Computed values

Ba$_4$HfTi$_3$O$_{12}$(112) slab (I4mm, tetragonal) | r2SCAN+rVV10 | surface energy: 1.37 J/m^2
TaMoB(001) slab (P4/mbm, tetragonal) | r²SCAN | surface energy: 2.95 J/m^2
YCo3Ni2 (P6/mmm), (0001) surface | r²SCAN | surface energy: 2.23 J/m^2
Sr$_3$MgSi$_2$O$_8$(310) slab (C2/c, monoclinic) | r²SCAN | surface energy: 1.05 J/m^2